{"formula": "Hf3Ti2Al3(10-17)", "sg": "R-3m", "xc": "r2SCAN meta-GGA", "vacuum work function [eV]": 3.7}
{"formula": "Hf2GaSb3(112)", "sg": "P-4m2", "xc": "r2SCAN meta-GGA", "vacuum work function [eV]": 4.5}
{"formula": "ZrRh3B", "sg": "Pm-3m", "case": "(221) surface", "xc": "r2SCAN meta-GGA", "vacuum work function [eV]": 4.4}
{"formula": "Heusler Co2TiSi(211)", "xc": "r2SCAN meta-GGA", "vacuum work function [eV]": 3.9}
{"formula": "Ta4C2N(0001)", "sg": "R-3m", "xc": "r2SCAN meta-GGA", "vacuum work function [eV]": 5.2}
{"formula": "Pd8Ge2Si(401)", "sg": "C2/m", "xc": "r2SCAN meta-GGA", "vacuum work function [eV]": 4.6}
{"formula": "Li2ZrP2(0001)", "sg": "P-3m1", "xc": "r2SCAN meta-GGA", "vacuum work function [eV]": 2.6}
{"formula": "HfTa3C2(0001)", "sg": "P-3m1", "xc": "r2SCAN meta-GGA", "vacuum work function [eV]": 4.8}
{"formula": "telluropalladinite (Pd9Te4)", "case": "(110) facet", "xc": "r2SCAN meta-GGA", "vacuum work function [eV]": 4.8}
{"formula": "CeSc2S4", "sg": "Cmcm", "case": "(023) surface", "xc": "r2SCAN meta-GGA", "vacuum work function [eV]": 4.0}
{"formula": "TaNb12Al3(114)", "sg": "Pmmm", "xc": "r2SCAN meta-GGA", "vacuum work function [eV]": 3.9}
{"formula": "Sc8TiN6(01-18)", "sg": "R-3", "xc": "r2SCAN meta-GGA", "vacuum work function [eV]": 3.4}
{"formula": "Ti2Nb2C3", "sg": "C2/m", "case": "(201) surface", "xc": "r2SCAN meta-GGA", "vacuum work function [eV]": 3.4}
{"formula": "Mn3Ir", "sg": "P63/mmc", "case": "(10-13) surface", "xc": "r2SCAN meta-GGA", "vacuum work function [eV]": 4.2}
{"formula": "Y11Ag4In9(110)", "sg": "Cmmm", "xc": "r2SCAN meta-GGA", "vacuum work function [eV]": 3.3}
{"formula": "Sc4Pd2In5(100)", "sg": "P2/m", "xc": "r2SCAN meta-GGA", "vacuum work function [eV]": 4.4}